Calculated properties

Task: estimate the DFT-PBEsol result for C₆Nb₅Ta in P6̄, no. 174.
Answer: E_f -0.13 eV atom⁻¹

Task: estimate the hybrid DFT (HSE06) result for rhombohedral CNi₃.
Answer: E_f 0.12 eV atom⁻¹
Experimentally, CNi3 (hexagonal, R-3c) has a formation enthalpy of 0.0933 eV/atom (298 K).